Simulation summary

## AuRb₂Cl [Cmcm], uniaxial strain ε = -1.2% along [010]
TM results
strain energy Es: 0.490 meV/atom
uniaxial tensile stress (negative in compression): -0.342 GPa

## ZnCdMg₂O₄ [P4̄m2], under 6 GPa
evGW0@r2SCAN results
computed direct gap Eg,dir: 3.599 eV

## SnZn₂CdSr [Imm2]
HSE results
E_form: -0.28 eV atom⁻¹

## SrBa₅SSe₃Te₂ [Cm]
GGA-PBEsol results
remark: doubtful
CBM effective mass: 0.38 m0

## NbTi₅C₂N₄ [Amm2]
HSEsol results
D(E) averaged from about 0.4 eV below to about 0.4 eV above EF: 0.327 states/eV per atom

## VHfCS [P6̄m2]
HISS results
computed E_gap: 0.00 eV

## Sn₄Zn₃MgAs₈ [P1]
r²SCAN results
lowest optical-branch frequency at the BZ center (negative for an imaginary mode): 48.13 cm⁻¹

## IrTaNb₂ [P4₂/mmc]
r2SCAN+rVV10+SOC results
D(E) averaged from about 0.2 eV below to about 0.2 eV above EF: 0.530 states/eV per atom